DFT results

[r2SCAN meta-GGA] F diffusion along the coincidence interface of Rh(111) with Si-terminated 3C-SiC(111), matched at 4:3 surface cells, rotated by 30°, SiC strained by 0.7% and 0.7% (remark: this method missed its lab check; an idealized interface): Ea along [-101], with any defect formation energy included = 2.34 eV, Ea along [1-21], with any defect formation energy included = 2.34 eV, activation energy in the easiest direction minus the bulk value = -0.12 eV, Qgb,min − Q_bulk + E_seg = -2.41 eV
[r2SCAN+rVV10] planar-constrained layered-hexagonal ZnO:Se (Se on 2.08% of anion sites), no applied stress or strain, modeled with a Zn48O47Se cell: effective coordination of Zn atoms = 4.2, average first-shell bond length of Zn = 2.021 angstrom, effective coordination of O atoms = 4.3, average first-shell bond length of O = 2.020 angstrom, effective coordination of Se atoms = 4.9, average first-shell bond length of Se = 2.357 angstrom
[rev-vdW-DF2] *CH3CH2I → *CH2CH2I + *H on Mo(110) predosed with chlorine to 8.9 atoms nm⁻², 1.12 nm² of surface per periodic cell (remark: this method missed its lab check on clean surfaces' barriers; the barrier may be too high, as the path starts above the reactants' lowest state; the layer rearranges into a higher form than its reference, and a lower one may exist; the clean surface's value is doubtful; it binds differently on the clean surface): change in apparent activation energy relative to the clean surface, both measured from the gas phase = 2.76 eV
[ωB97X-D3(BJ)] post-reaction complex for the gas-phase ligand metathesis Al(CH3)2Cl + SiF4 → Al(CH3)ClF + SiF3CH3, spin-zero state: distance between the Si and C atoms that become bonded in the reaction = 1.82 angstrom, Mayer bond order of the Si–C bond formed in the reaction = 1.21